First-principles data

Within PET-OMAD-S (machine-learned potential), In2Ga2AsSb3 in P4mm is found to have a volume of 24.4 Å³/atom.